Calculated properties

- α-cristobalite SiO$_{2}$(101) surface with 4.9 single silanol groups per nm², band of the Si-O stretch of O bonded to Si and Sn (mixed with the Sn-O stretch of O bonded to Si and Sn; one mode per cell) at the reacting site after the step Sn-O-H* + HfCl4 → Sn-O-HfCl3* + HCl (earlier: SnCl4 binds at O-H and loses Cl as HCl, then H2O replaces the grafted group's Cl with OH, releasing HCl (three times)), 1.6 nm² cell: r2SCAN+rVV10 (remark: not checked against measurements; the product may have lower forms) infrared intensity per cell for polarization perpendicular to the surface 280 km/mol
- wurtzite aluminium nitride, Ca substitutional on Al complexed with a Zn substitutional on Al (Ca$_{Al}$–Zn$_{Al}$), charge +1, spin 3/2, about Cs symmetry, nucleus: Al with 4 N at 1.85 to 1.95 Å, 1.95 Å from the atom with the most spin, mean of 2 alike: HSE06 (remark: a state with opposed spins is lower; the ground state is unsure) e²qQ/h of ²⁷Al 10.8 MHz, electric field gradient asymmetry parameter 0.25, spin-up minus spin-down electron count in the atom's Voronoi cell -0.002 electrons, atomic s spin population ρ$_{s}$ (PAW sphere) -0.002 electrons, p contribution to the site's PAW-sphere spin magnetisation -0.005 electrons, integrated d spin density inside the atomic PAW sphere 0.003 electrons
- RuAl thermal ALD with alternating Ru(CO)$_{5}$ and Al(C$_{2}$H$_{5}$)$_{3}$ pulses, Ru(CO)$_{5}$ first, on Al-terminated RuAl(100), doses: 10 Pa for 2 s then 100 Pa for 10 s, with 5 s purges: a mean-field microkinetic model on rev-vdW-DF2 (worse than guessing on published processes) (remark: this model missed its lab check; growth from the precursor alone may be false; the model has no sink for the precursor's carbon, so any that stays limits growth; no growth of RuAl, with solid Al2O3 favoured; that may be false, as this functional puts deposition too far uphill; the co-reactant alone keeps depositing its own metal) net growth per cycle of aluminum at a deposition temperature of 300 °C 0.0063 atoms/nm²
- the reaction CoCp(CO)2* → Co(CO)2* + (Cp)* on Co/Si-terminated CoSi(100) precovered with 1.9 (Cp) per nm², 1.56 nm² cell: harmonic transition-state theory on RPBE//rev-vdW-DF2 (remark: an adsorbed state may be short-lived; the barrier may be far too high, as the path may not begin at the reactant's lowest pose; may be too fast, as any rise to the separated fragments isn't counted) base-10 logarithm of the forward reaction rate constant in s⁻¹ at 200 °C 4.8, base-10 logarithm of the forward reaction rate constant in s⁻¹ at 300 °C 6.5, base-10 logarithm of the forward reaction rate constant in s⁻¹ at 400 °C 7.6
- HF-mediated cleavage of the Si(CH$_{3}$)$_{2}$-O Si-O bond in ring Si(CH$_{3}$)$_{2}$O(SiH$_{2}$O)$_{3}$ (low-k organosilicate cluster model), in water, 3 further explicit waters, etchant at 1 mol/L, associative path: r2SCAN-D4/SMD//B3LYP-D4 (remark: this method missed its lab check; the change with temperature is unreliable) log10(k$_{Eyring}$/s⁻¹) per bond at 80 °C with 1 mol/L etchant -2.4
- In-Ga-O in the amorphous phase (In:Ga at. ratio 1:5), Ga atom (with a share of the trapped electrons; neighbours O at 1.88, 1.96, 2.02 and 2.06 Å; nearest metal Ga at 2.63 Å; 1.71 Å from the defect) at an O vacancy (charge 0; the missing O was bonded to 3 Ga; nearest metals Ga at 1.5 Å, Ga at 1.7 Å, Ga at 1.9 Å, Ga at 3.6 Å and Ga at 3.6 Å): HSE06 ΔSCF on r2SCAN geometries (remark: not checked against measurements; a learned potential made the glass) Ga 2p core-level binding energy shift relative to the Ga average in the defect-free film -0.46 eV
- gas-phase reaction NiCl2(NH3) → NiCl2 + NH3: a collision-limit estimate on PBE0-D3(BJ) (remark: not checked against measurements) upper-limit estimate of log10(k$_{∞}$ / s⁻¹) at T = 200 °C 2.9, upper-limit estimate of log10(k$_{∞}$ / s⁻¹) at T = 300 °C 5.1, upper-limit estimate of log10(k$_{∞}$ / s⁻¹) at T = 400 °C 6.7
- amorphous mixed oxide of indium, gallium and zinc in the atomic proportions 2:1:2, O atom (bonded to 1 In, 1 Ga and 1 Zn; 2.90 Å from the defect) at an O vacancy holding two H (charge 0; as two H on metals; the missing O was bonded to 1 In, 1 Ga and 1 Zn; nearest metals Ga at 1.7 Å, Zn at 2.1 Å, In at 2.2 Å, Zn at 3.4 Å and Ga at 3.5 Å): r2SCAN (remark: not checked against measurements; a learned potential made the glass; with the core hole its sign may differ) initial-state O 1s binding energy relative to the average for oxygen in the defect-free film -0.32 eV, defect-induced initial-state shift in the O 1s binding energy of the same atom -0.10 eV
- Al3Ta (I4/mmm), interstitial N next to a vacancy of Al, vacancy on the 2b Al site, D022 structure: r2SCAN + defect scattering theory (remark: not checked against measurements; only the initial slope, as a whole at.% may add far less; may not be converged with the cell's size; spin-orbit coupling would change it) Tr(Δρ$_{0}$)/(3c) (c → 0) 54.3 μΩ cm per at.%, dilute-limit defect resistivity per at.% for current along a 59.3 μΩ cm per at.%, specific residual resistivity along the c axis (dilute limit) 44.2 μΩ cm per at.%
- 180° domain wall on (11-20) in R3c LiNbO$_{3}$, the Y wall, at -3% biaxial strain across the polar axis: r2SCAN+rVV10 (remark: not checked against measurements) calculated band-gap energy (of a single domain, on the supercell's k-mesh) 4.0 eV, calculated band-gap energy (with the walls, on the supercell's k-mesh) 3.5 eV, VBM position relative to the single-domain VBM 0.08 eV, conduction band offset relative to a single domain -0.38 eV
- sphalerite-type AlN with 18.8% Be occupancy of the cation sites and a compensating vacancy fraction of 6.25% on the N sites, stress-free, one quasi-random Al39Be9N45 cell: r2SCAN (remark: not checked against measurements) a-axis lattice constant 4.335 Å
- amorphous Al$_{2}$O$_{3}$ with fluorine, reconstructed, one impact of a neutral 50 eV Ar atom, incident along the normal, aimed at a point 0.1 Å from the highest atom, which is F, on a line that passes 0.07 Å from F 1.3 Å above the top and 0.98 Å from Al at the top, slab at 0 K: PBEsol on r2SCAN geometries (remark: not checked against measurements; one trajectory, not a mean; a learned potential made the glass) energy of the relaxed post-impact slab and all outgoing species at rest, relative to the initial slab plus the isolated projectile 1.12 eV